Simulation summary

PBEsol gives zinc-blende BP [F-43m] (at 8 GPa) a direction-averaged lattice contribution to the thermal conductivity at 300 K of 646.1 W/(m K) and a direction-averaged lattice contribution to the thermal conductivity at 300 K with every element isotopically pure of 742.4 W/(m K). When BP (F-43m) at ambient pressure is measured, the thermal conductivity is 540 W/(m K). HSE06@PBE predicts that wurtzite MgSe [P63mc] (at 1.5 GPa) has a theoretical direct band gap of 3.696 eV. In the lab, MgSe (zinc blende, F-43m) at ambient pressure shows a band gap of 4.05 eV (300 K). PBEsol predicts that cubic Ga₃Pt [Pm-3n] has a density of states N(E) averaged over approximately EF ± 0.2 eV of 0.392 states/eV per atom. PET-OMAD-S (machine-learned potential) predicts that tetragonal Ti₂TaAl₅ [P4/mmm] has a second-order elastic constant C44 of 89.44 GPa, a Poisson's ratio νH in the Hill approximation of 0.230, an isotropic aggregate VP of 6.230 km s⁻¹, a transverse elastic wave velocity in the polycrystal of 3.690 km s⁻¹ and a Debye temperature from elastic constants of 485.8 K.